Compound; Symmetry; System; Theory; Remark; Result
silanol-terminated SiO2 (α-cristobalite, (101) face) with 4.9 single ≡Si–OH sites per nm²; -; "C atom (in C9H17N2O3Ti; bonded to H and 2 C; C-C 1.34 to 1.47 Å) of the adsorbed product of the step O-Ti(C5H5)(NMe2)2* + O3 → O-Ti(NMe2)2(C5H5O3)* (earlier: TiCp(NMe2)3 binds at O-H and loses NMe2 as HNMe2), coverage 0.61 per nm²"; HSE06 ΔSCF on r2SCAN+rVV10 geometries; "not checked against measurements; the product may have lower forms"; core-level C 1s binding-energy shift (relative to C bonded to H, 2 C and Ti in gaseous TiCp(NMe2)3) 0.68 eV
tetragonal Al2SbAs; P-4m2; Se_As defect, an ordered alloy, with the pure elements as reservoirs; rev-vdW-DF2 with HSE06 band edges; not checked against measurements; "defect formation energy at mid-gap -0.27 eV; most stable charge state with the Fermi level at midgap 1 e"
amorphous In-Zn oxide (In:Zn = 1:1); -; "In atom (bonded to 6 O; 3.64 Å from the defect) at an O vacancy holding one H (charge +1; as H on metal; the missing O was bonded to 2 In and 2 Zn; nearest metals Zn at 1.9 Å, In at 2.1 Å, Zn at 2.6 Å, In at 3.0 Å and In at 3.6 Å)"; HSE06 on r2SCAN geometries; "such values missed their lab check, which had only other elements; a learned potential made the glass"; QCC C_Q for In-115 61 MHz
amorphous In-Ga-Zn oxide (In:Ga:Zn = 1:4:1); -; "O atom (bonded to 2 In and 1 Ga; 2.75 Å from the defect) at an O vacancy holding one H (charge -1; as H on metal; the missing O was bonded to 1 In and 2 Ga; nearest metals In at 1.7 Å, Ga at 1.9 Å, Ga at 1.9 Å, Ga at 3.2 Å and Ga at 3.6 Å)"; HSE06 on r2SCAN geometries; "such values missed their lab check; a learned potential made the glass; metals trap two of the electrons, and in HSE06 such forms are almost never as stable as charge +1"; ¹⁷O C_Q 6.38 MHz
the gas-phase ligand exchange ReCl5 + SiH2Cl2 → ReHCl4 + SiHCl3; -; -; ωB97M-V//ωB97X-D3(BJ); -; "κ_Eckart (highest TS, 100 °C) 1; κ_Eckart (highest TS, 200 °C) 1; κ_Eckart (highest TS, 300 °C) 1; κ_Eckart (highest TS, 400 °C) 1"
3C-silicon carbide; -; Si_i defect, 3C polytype, charge +3, spin 1/2, about C3v symmetry; DD-PBE0 on HSE06 geometries; the cell is far too small for this state; "spin population summed over all C atoms 0.23 electrons; spin population summed over all Si atoms 0.78 electrons"
heavily doped InAs (F-43m) with 3.12% substitution of As by Sn ([Sn] = 5.6×10²⁰ cm⁻³); -; periodic array of neutral dopants, at the undoped r2SCAN+rVV10 lattice, no spin-orbit coupling; TASK on r2SCAN geometries; not checked against measurements; scattering potential of the dopant for valence band holes (product of cell volume and r.m.s. matrix element, wave vector change 0.52 Å⁻¹, 0.24 eV from the band edge) 180 eV Å³
Si diffusion along the Σ5 (001) twist grain boundary in fcc Ir; -; -; r2SCAN; "this method missed its lab check; may depend on the cell's width"; "Si interstitial(cy) migration barrier along [310] 2.44 eV; Si interstitial(cy) migration barrier along [-130] 2.44 eV"
orthorhombic Al-Re compound Al6Re; Cmcm; 0.2 at.% excess Re; RPBE + dilute-defect thermodynamics; the same calculation in r2SCAN missed its lab check on diffusion in compounds; "effective activation energy for diffusion via Al vacancies along the b axis at 300 °C (formation + migration) 1.36 eV; effective activation energy for diffusion via Al interstitials along the b axis at 300 °C (formation + migration) 2.17 eV"
Si0.5Ge0.5(100)-(2×1) with its dimer atoms each bearing one H; -; "etch step (*Ge)SiF3 + HF(g) + H2O(g) → *GeH + H2O(g) + SiF4(g) (HF breaking the last Si-Ge back bond, with H2O as the proton's relay; once the site has reacted with 2 HF), at a site where one Si atom starts bonded to F at 1.58, F at 1.59, F at 1.59, Ge at 2.37 Å, 1.22 nm² cell"; RPBE//r2SCAN+rVV10; "not checked against measurements; one random arrangement of the alloy"; "E_ads of both molecules together before reaction (negative if bound) -0.18 eV; E_rxn, isolated reactants to isolated products -1.60 eV; reaction energy before product desorption, relative to the separated reactants -1.41 eV; energy to desorb both gaseous products -0.19 eV"
bimolecular gas-phase insertion step GeH2 + SiH2I2 → GeH3SiHI2; -; -; ωB97M-V//ωB97X-D3(BJ); -; "κ_Eckart (highest TS, 100 °C) 1; κ_Eckart (highest TS, 200 °C) 1; κ_Eckart (highest TS, 300 °C) 1; κ_Eckart (highest TS, 400 °C) 1"
TS4 for the aqueous cleavage of the Si-N bond in the SiF3-N(CH3)SiH3 cluster model of SiCN by F⁻; -; "3 further explicit waters, etchant at 1 mol/L, associative path; at this point: Si-N breaks"; B3LYP-D4/C-PCM; -; "Si–N(leaving group) distance 3.178 angstrom; unsigned wavenumber of the imaginary mode 57 cm-1"